First-principles data

Crystal  Symmetry  lab value  Method  Enthalpy of formation [eV per atom]
C4H4N8  P21/c  -  r²SCAN  0.33
Sn2AsTe4  C2/m, monoclinic  -  r2SCAN+rVV10  -0.10
SrZn3Ga  I-4m2  -  r²SCAN  -0.32
NaHf4N5  Immm, orthorhombic  -  r²SCAN  -1.76
Ti2NbAlB8  P6/mmm, hexagonal  -  r²SCAN  -0.74
spinel ZnIn2O4  Fd-3m  -  r2SCAN+rVV10  -1.81
Ni7CrO16  P-3m1, trigonal  -  r2SCAN+U+rVV10  -0.80
Ca4ZnSe5  R3m, rhombohedral  -  r2SCAN+rVV10  -1.69
AgCd2InS4  Cm, monoclinic  -  r2SCAN+rVV10  -0.65
MgGa2SiN4  I-42m, tetragonal  -  r²SCAN  -0.98
ZnNiPt2O6  Cmmm, orthorhombic  -  r²SCAN  -0.97
GdMg2Sn  I4/mmm, tetragonal  -  r²SCAN  -0.29
Pd7In  Fm-3m, cubic  -  r²SCAN  -0.25
PtCdSi  P4/nmm, tetragonal  -  r²SCAN  -0.47
Ba4O3  Pm-3m, cubic  -  r²SCAN  -2.29
CdInAsS  R3m, rhombohedral  -  r2SCAN+rVV10  -0.55
Sr6P3N  R-3, rhombohedral  -  HSE  -1.00
Bi2MnSe4  C2/m  -  r2SCAN+rVV10  -0.58
ScPtZn  Cmcm, orthorhombic  -  r2SCAN+rVV10  -1.00
HfAu  P4/nmm, tetragonal  -  GGA-PBEsol  -0.57
SrMg24Zn3Ni4O32  I4/mmm, tetragonal  -  r2SCAN+U  -2.65
ilmenite-type NiMnO3  -  -  r2SCAN+U  -1.66
wurtzite mercury(II) sulfide  -  HgS (P3121): formation enthalpy = -58.16 kJ/mol (298 K, red form)  r2SCAN+rVV10  -0.20
CsV3O8  P21/m  -  r²SCAN  -2.55
Gd2PdAl3  P21/m  -  r²SCAN  -0.67
CaYCu  Cmcm, orthorhombic  -  r2SCAN+rVV10  -0.10
NbCoSi  Pnma, orthorhombic  -  r²SCAN  -0.69
BiInTe  P-3m1, trigonal  -  r2SCAN+rVV10  -0.27
HfTaN3  Pnma, orthorhombic  -  r²SCAN  -1.47
calcium fluosilicate (CaSiF6)  Fm-3m, cubic  CaSiF6 (tetragonal): formation enthalpy = -2824 kJ/mol (298.15 K)  r²SCAN  -3.77
NdIr2B2  Fddd, orthorhombic  -  r²SCAN  -0.83
Co23Rh24CdAs24  Pm  -  r²SCAN  -0.22